Calculated properties

AuCuNi3Sn2 in P1, neutral Sn-on-Au antisite defect, simulation box of 35 atoms by r2SCAN+SOC => electronic DOS in a window of about ±0.4 eV centered on the Fermi energy 0.623 states/eV per atom
HfS2SnTe2 in P3m1 by r2SCAN+D3(BJ) => electronic DOS in a window of about ±0.4 eV centered on the Fermi energy 0.251 states/eV per atom
ordered NbW0.5Mo0.5Se4 in P-6m2, Ta incorporated on the Nb sublattice, sublattice concentration 1/6 by HSE06+D3(BJ) => electronic DOS in a window of about ±0.4 eV centered on the Fermi energy 0.319 states/eV per atom
B2 RuTi in Pm-3m, Sn incorporated on the Ti sublattice, sublattice concentration 1/16 by GGA-PBEsol => electronic DOS in a window of about ±0.4 eV centered on the Fermi energy 0.269 states/eV per atom
GaAlNAs in Pmn21 by SCAN => electronic DOS in a window of about ±0.4 eV centered on the Fermi energy 0.041 states/eV per atom
Zr6CoAs2 in P31m by r²SCAN => electronic DOS in a window of about ±0.4 eV centered on the Fermi energy 0.803 states/eV per atom
Ti5Si3 in P63/mcm, W substituting for Si, 1 in 12 by r²SCAN => electronic DOS in a window of about ±0.4 eV centered on the Fermi energy 0.722 states/eV per atom
FeMn3Ni6Pt2 in Pmm2 by mBEEF => electronic DOS in a window of about ±0.4 eV centered on the Fermi energy 0.558 states/eV per atom, spin polarization near the Fermi level -20.97 %, highest spin magnetic moment among all atomic sites 3.778 μ_B
Au2Pd5Sb in C2/m, neutral Au-on-Pd antisite defect (next to 4 Au, 6 Pd and 2 Sb), simulation box of 32 atoms by TM => electronic DOS in a window of about ±0.4 eV centered on the Fermi energy 0.452 states/eV per atom
Au2Ge2La in I4/mmm by r2SCAN+SOC => electronic DOS in a window of about ±0.4 eV centered on the Fermi energy 0.280 states/eV per atom
CuNb2Ti in P4mm, neutral H interstitial, simulation box of 32 atoms by LDA => electronic DOS in a window of about ±0.4 eV centered on the Fermi energy 1.001 states/eV per atom
GaPTa4 in P4/mcc, Al incorporated on the Ga sublattice, sublattice concentration 1/4 by SOGGA => electronic DOS in a window of about ±0.4 eV centered on the Fermi energy 0.540 states/eV per atom
As2SeSiY4 in I-4m2 by LDA => electronic DOS in a window of about ±0.4 eV centered on the Fermi energy 0.192 states/eV per atom
CaGaSc in P4/nmm, Al incorporated on the Ga sublattice, sublattice concentration 1/8 by r²SCAN (remark: doubtful: the average over energy may be far from the value at the Fermi level itself, and can even change the other way) => electronic DOS in a window of about ±0.4 eV centered on the Fermi energy 0.572 states/eV per atom
NbSe6Te2W3 in Pm by rVV10 => electronic DOS in a window of about ±0.4 eV centered on the Fermi energy 0.342 states/eV per atom
CuZn8 in I4/mmm, Ga incorporated on the Zn sublattice (next to 2 Cu and 10 Zn), sublattice concentration 1/24 by r²SCAN => electronic DOS in a window of about ±0.4 eV centered on the Fermi energy 0.301 states/eV per atom
BiPdTi6 in Pm-3, neutral Ti vacancy defect, simulation box of 32 atoms by r2SCAN+SOC => electronic DOS in a window of about ±0.4 eV centered on the Fermi energy 1.137 states/eV per atom
GaGeSnY2 in P2_1/m by r²SCAN => electronic DOS in a window of about ±0.4 eV centered on the Fermi energy 0.471 states/eV per atom
Zr3Co2Au in P4/mmm, neutral Zr-on-Co antisite, 24-atom cell by N12 => electronic DOS in a window of about ±0.4 eV centered on the Fermi energy 1.087 states/eV per atom, spin polarization near the Fermi level 0.14 %, cell spin magnetic moment 0.390 μ_B, highest spin magnetic moment among all atomic sites 0.152 μ_B
GaMnRuTa in F-43m by GGA-PBEsol => electronic DOS in a window of about ±0.4 eV centered on the Fermi energy 0.845 states/eV per atom, spin polarization near the Fermi level -60.27 %, highest spin magnetic moment among all atomic sites 0.909 μ_B
CNTi2 in P3m1, neutral Ti vacancy defect (site 5 of 6), simulation box of 48 atoms by r²SCAN => electronic DOS in a window of about ±0.4 eV centered on the Fermi energy 0.230 states/eV per atom
Sc2RuZn4 in P4/nmm, Cu substituting for Zn, 1 in 16 by GGA-PBEsol => electronic DOS in a window of about ±0.4 eV centered on the Fermi energy 0.405 states/eV per atom
AlAu2Ca in Pnma, In incorporated on the Al sublattice, sublattice concentration 1/8 by HSE => electronic DOS in a window of about ±0.4 eV centered on the Fermi energy 0.278 states/eV per atom
Cu4GaY5 in P4/mmm, Si incorporated on the Ga sublattice, sublattice concentration 1/4 by GGA-PBEsol => electronic DOS in a window of about ±0.4 eV centered on the Fermi energy 0.736 states/eV per atom
AsCoFe in P31m, Rh incorporated on the Co sublattice, sublattice concentration 1/9 by GGA-PBEsol => electronic DOS in a window of about ±0.4 eV centered on the Fermi energy 0.815 states/eV per atom, spin polarization near the Fermi level -60.29 %, cell spin magnetic moment 19.48 μ_B, highest spin magnetic moment among all atomic sites 2.138 μ_B
Co2HfP2 in P-3m1, neutral Hf vacancy defect, simulation box of 30 atoms by HSE => electronic DOS in a window of about ±0.4 eV centered on the Fermi energy 0.456 states/eV per atom
Mg8Pd2Sn3 in Cmmm by SCAN => electronic DOS in a window of about ±0.4 eV centered on the Fermi energy 0.311 states/eV per atom
Mg3Y3RhPd2 in P31m, neutral Mg interstitial, 27-atom cell by HSE => electronic DOS in a window of about ±0.4 eV centered on the Fermi energy 0.540 states/eV per atom
CdO in Fm-3m by r²SCAN (remark: doubtful: the average over energy may be far from the value at the Fermi level itself, and can even change the other way) => electronic DOS in a window of about ±0.4 eV centered on the Fermi energy 0.147 states/eV per atom
Ca2La2Ag8Si7Ge in Imma, far pair by HSE => electronic DOS in a window of about ±0.4 eV centered on the Fermi energy 0.228 states/eV per atom
Ni7SiAl8 in Fd-3m, far pair by HSE => electronic DOS in a window of about ±0.4 eV centered on the Fermi energy 0.236 states/eV per atom
InMg2Rh4Ti in P4/mmm, Sn incorporated on the In sublattice, sublattice concentration 1/4 by GGA-PBEsol => electronic DOS in a window of about ±0.4 eV centered on the Fermi energy 0.261 states/eV per atom